DFT results

At the DFT (r2SCAN) level, a Si dangling bond (backed by two Ge and one Si) near the interface of HfO2/SiO2 on Si0.75Ge0.25(001) strained to Si (0.6 Å into the Si0.75Ge0.25 from interface 4, the lower (001) face of Si0.75Ge0.25 against SiO2, total charge 0, reaction: Si-H + H2O → Si-OH + H2) (remark: one path at one site in one model; not checked against measurements) shows an initial-state energy relative to the isolated neutral passivated site and gas-phase H2O of 0.24 eV, a relative energy of the transition structure (zero: neutral passivated defect alone + gaseous H2O) of 1.79 eV and an EFS relative to isolated neutral passivated site + H2O(g) of 0.07 eV.